r2SCAN+rVV10 run on CoAsS3 (Pnma, No. 62) finished: O2 mass uptake (step 1) = 3.5 %
HSE06 run on Na3PrS3 (R-3c, No. 167) (remark: 4f levels left out) finished: calculated bandgap = 2.66 eV
r2SCAN+rVV10 run on Cu2UO4 (C2/m, No. 12) finished: mass density = 8.36 g cm⁻³, cohesive energy (E_coh) = 5.70 eV atom⁻¹
r2SCAN+rVV10 run on RbAuSeS (Pmc2_1, No. 26) finished: incompressibility = 29 GPa
PBEsol run on Pa2Ru3Si (R-3m) finished: volume = 16.7 Å^3/atom
r2SCAN run on K3LaSb2 (P21/m) finished: calculated direct band gap = 1.27 eV
PBE run on MgHf4OsRh4 (R-3m, No. 166) finished: E_form = -0.81 eV atom⁻¹
PBE run on Li2MgMnF6 (Pc, No. 7) finished: mass density = 3.12 g cm⁻³, energy relative to competing phases = 20 meV per atom, cohesive energy (E_coh) = 4.47 eV atom⁻¹
PBE run on antiperovskite Ti3AlN finished: volume = 14.1 Å^3/atom
PBE run on TaRe (Fd-3m, No. 227) finished: magnetic moment = 0.00 μB per atom
HSE06 run on NaHf2NF6 (C2/m) finished: calculated direct band gap = 5.46 eV, mass density = 7.17 g cm⁻³, energy relative to competing phases = 82 meV per atom
G₀W₀@r2SCAN, before the exciton run on tetragonal rutile SnO2 finished: calculated Eg (G0W0, no excitonic correction) = 3.41 eV
PBE run on CrNi6Sb (Fm-3m, No. 225) finished: mass density = 8.97 g cm⁻³, energy relative to competing phases = 46 meV per atom, cohesive energy (E_coh) = 4.46 eV atom⁻¹, DOS at EF = 0.66 per eV per atom
r2SCAN run on ordered W0.5Mo0.5NiP2 (P-6m2, No. 187) finished: occupied Mo d-band center = -3.62 eV
HSE06 run on Cu2SiS3 (Imm2, No. 44) finished: calculated bandgap = 1.22 eV; vs lab value: Cu2SiS3 (phase not stated): band gap 2.56 eV
PBE run on monoclinic K2SnBr6 finished: mass density = 3.43 g cm⁻³, energy relative to competing phases = -29 meV per atom, cohesive energy (E_coh) = 2.66 eV atom⁻¹; vs lab value: K2SnBr6 (phase not stated): density 3.783 g/cm³